DFT results

rev-vdW-DF2 predicts that *CH2CH + *O → *CH2C + *OH on Rh(100) (remark: this method missed its lab check) has an activation energy relative to the separately adsorbed reactants of 0.95 eV.
r2SCAN+rVV10//rev-vdW-DF2 gives the reaction MoO2(acac)2* + H* → MoO2(acac)* + Hacac* on Mo(321) precovered with 7.8 H per nm² (1.67 nm² cell, Hacac: acetylacetone (enol), acac: acetylacetonate) (remark: the same calculation in rev-vdW-DF2 missed its lab check on clean surfaces' barriers; the barrier may be far too high, as the path may not begin at the reactant's lowest pose; DFT didn't follow the whole path) an activation energy relative to the separately adsorbed reactants of 1.84 eV.